| formula | space group | case | method | remark | result |
|---|---|---|---|---|---|
| tetragonal rutile tin dioxide | - | substitutional magnesium impurity at the tin site (Mg_Sn), spin-polarized, total moment 1 μB at charge state -1 and 0 μB at charge state -2 | DD-r2SCAN | the carrier changes its orbital on the way; such barriers missed their lab check, and real ones can be far lower | ΔE_b for electron capture, q = -1 (classical, from potential energy curves along the configuration coordinate) 0.10 eV; nonradiative electron capture barrier in the Marcus approximation, charge state -1 before capture 0.15 eV; activation barrier for capture of a hole at charge -2, Marcus model 0.08 eV |
| wurtzite Al₀.₆₇Sc₀.₃₃N(0001) thin-film capacitor with its top and bottom Al(111) electrodes shorted together | - | 8 cation planes thick, ordered alloy with zigzag chains of the rarer cation, fcc Al strained to fit the film, abrupt single-domain model, polarized from bottom to top, with one N vacancy in the outermost layer at the bottom interface, one per 55 Å², neutral cell, planes counted from the interface that the polarization points away from | r2SCAN+rVV10 | not checked against measurements; an electrode reconstructed | out-of-plane component of the cation–anion relative polar displacement for cation layer 7 0.50 Å; out-of-plane component of the cation–anion relative polar displacement for cation layer 8 0.55 Å |
| amorphous GaZnO_x (Ga/Zn = 5/1) | - | O atom (bonded to 3 Ga and 1 Zn; 3.99 Å from the defect) at an O vacancy holding one H (charge +1; as H on metal; the missing O was bonded to 3 Ga; nearest metals Ga at 1.7 Å, Ga at 2.7 Å, Ga at 2.8 Å, Ga at 3.1 Å and Ga at 3.4 Å) | DFT (r2SCAN) | not checked against measurements; a learned potential made the glass; without the cell's charged background, about 0.2 eV higher per unit of positive charge; with the core hole its sign may differ | initial-state oxygen 1s core-electron binding energy minus its mean value in the film without defects 0.31 eV; initial-state ΔBE(O 1s) vs. the same atom without the defect 0.20 eV |
| α-AlF₃ (112̄0) | - | reaction Al* + 3 F* + 3 HCOOH(g) → Al vacancy + Al(HCOO)3(g) + 3 HF(g) at a top Al atom (originally bonded to 5 F), simulation cell with a 1.39 nm² cross-section parallel to the surface | RPBE//r2SCAN+rVV10 | r2SCAN+rVV10 missed its lab check on which materials etch | overall ΔE per removed atom 2.61 eV |
| aqueous Si(SiH₃)₃–Br + H2O reaction (Si–Br cleavage, cluster model of Si following a halogen etch) | - | with 1 more explicit water, in pure H2O, adduct-forming associative path | PBE0-D3(BJ)/SMD//B3LYP-D4 | this method missed its lab check; the change with temperature is unreliable; rough, as its top isn't a saddle | log10 of the per-bond transition state theory rate in s⁻¹ at 80 °C in pure H2O 1.3; log10 of the per-bond transition state theory rate in s⁻¹ at 160 °C in pure H2O 2.1 |
| wurtzite cadmium selenide | #186 | substitutional bismuth impurity at the selenium site (Bi_Se) | r2SCAN+rVV10 | - | shortest Bi–Se bond length, q = +3 2.81 Å; Bi displacement from the ideal lattice site, charge state +3 2.29 Å; shortest Bi–Cd bond length, q = +1 2.85 Å; Bi displacement from the ideal lattice site, charge state +1 0.04 Å |
| RuAl (ruthenium aluminide) | #221 | interstitial iodine (Iᵢ), ground-state site, kick-out geometry with I on the Al site, I neighbors: 8 Ru and 5 Al, matrix Al shifted off-lattice | DFT (r2SCAN) | - | partial charge on iodine from Bader analysis 0.12 e; I Bader volume 16.2 Å^3 |
| Ga₃AlP₄ | #215 | substitutional tungsten impurity at the gallium site (W_Ga), ordered alloy | r2SCAN with HSE06 band edges | such peaks were too low in GaN | emission maximum assuming radiative hole capture by a center of charge 0 1.09 eV |
| 6-cation-layer CeO₂(100) slab (fluorite, Fm-3m) in vacuum | - | HCl coverage of 1 per 29 Å² on each side | r2SCAN+rVV10 | not checked against measurements | surface energy γ (mean of both faces, relative to the crystal and free HCl at 0 K) 0.7 J/m^2; energy referenced to the cubic fluorite bulk (Fm-3m) and gaseous HCl at 0 K 217.4 meV per cation; average adsorption energy E_ads per HCl molecule, referenced to the clean slab (negative if favourable) -2.224 eV |
| WC | P-6m2 | Y on W's site | DFT (r2SCAN) | - | partial charge on yttrium from Bader analysis 1.60 e; Y magnetic moment 0.08 μB; Ω_rel 8.0 Å^3; shortest yttrium-carbon distance 2.33 Å; shortest yttrium-tungsten distance 2.86 Å |
| lone iron adatom on suspended monolayer 1H-MoSe₂ with one Mo vacancy and its entire first Se coordination shell of six atoms also vacant | - | at its landing site | r2SCAN+rVV10 | - | Bader partial charge of iron 0.43 e; Hirshfeld magnetic moment of Fe 3.42 μB; spin moment of the whole cell (N↑ − N↓) 6 μB; distance of closest approach between Fe and Se atoms 2.40 Å; distance of closest approach between Fe and Mo atoms 2.77 Å |
| α-cristobalite SiO2(101) with 4.9 single silanols per nm² | - | band of the torsion of OH bonded to Hf (mixed with the antisymmetric Zr-Cl stretch of Cl bonded to Zr; one mode per cell) at the reacting site after the step Hf-O-H* + ZrCl4 → Hf-O-ZrCl3* + HCl (earlier: HfCl4 binds at O-H and loses Cl as HCl, then H2O replaces the grafted group's Cl with OH, releasing HCl (three times)), 1.6 nm² cell | DFT-PBEsol | not checked against measurements; the product may have lower forms; less sure, as it couples to atoms that were held; rough, from few k-points | integrated IR absorption intensity per cell, summed over both in-plane polarisations 27 km/mol |